First-principles data

Q: What does transition-state theory on HSE06-D3(BJ)//r2SCAN+rVV10 give for MoCl5 adsorbed on a full inhibitor layer of 2,2,6,6-tetramethyl-3,5-heptanedione (enol) (bound by Hthd + OH* → C11H19O2* + H2O; 1.4 per nm²) on amorphous SiO2 with 4.1×10¹⁴ OH/cm² (1.45 nm² supercell) (remark: not checked against measurements; one patch of a glass that a learned potential made; the reference layer relaxed to a lower form; the slab has a lower form; with estimated vibrations)?
A: The Arrhenius activation energy for molecular desorption (400 °C) is 0.66 eV, the log10[k_des,mol (s⁻¹)] at 250 °C is 10.1, the log10[k_des,mol (s⁻¹)] at 400 °C is 11.6 and the log10[k_des,mol (s⁻¹)] at 550 °C is 12.5.

Task: estimate the transition-state theory on ωB97M-V//r2SCAN+rVV10 result for tetrakis(dimethylamido)hafnium adsorbed on a full inhibitor layer of butyltrihydroxysilane (bound by Si(nBu)(OH)3 + NH2* → SiC4H11O3* + NH3; 3.4 per nm²) on a-Si3N4 with 4.3 NH2/nm² and 4.3 NH/nm² (1.16 nm² supercell) (remark: not checked against measurements; one patch of a glass that a learned potential made; the slab has a lower form; with estimated vibrations).
Answer: Arrhenius activation energy for molecular desorption (250 °C) 0.82 eV, log10[k_des,mol (s⁻¹)] at 150 °C 9.4, log10[k_des,mol (s⁻¹)] at 250 °C 11.2 and log10[k_des,mol (s⁻¹)] at 350 °C 12.5

Task: estimate the transition-state theory on rev-vdW-DF2//r2SCAN+rVV10 result for bis(ethylcyclopentadienyl)ruthenium adsorbed on a full inhibitor layer of trimethylamine (bound by NMe3 → C3H8N* + ½ H2; 3.2 per nm²) on Ru(0001) (clean surface) (1.57 nm² supercell) (remark: not checked against measurements; with estimated vibrations).
Answer: Arrhenius activation energy for molecular desorption (250 °C) 0.57 eV, log10[k_des,mol (s⁻¹)] at 150 °C 11.4 and log10[k_des,mol (s⁻¹)] at 250 °C 12.8

Task: estimate the transition-state theory on rev-vdW-DF2//r2SCAN+rVV10 result for dichlorobis(cyclopentadienyl)hafnium adsorbed on a full inhibitor layer of bis(dimethylamino)dimethylsilane (bound by SiMe2(NMe2)2 → SiC4H12N* + C2H6N*; 1.3 per nm²), less one molecule per cell, on W(110) (clean surface) (1.48 nm² supercell) (remark: not checked against measurements; with estimated vibrations).
Answer: Arrhenius activation energy for molecular desorption (250 °C) 1.70 eV, log10[k_des,mol (s⁻¹)] at 150 °C -1.6, log10[k_des,mol (s⁻¹)] at 250 °C 2.3 and log10[k_des,mol (s⁻¹)] at 350 °C 5.0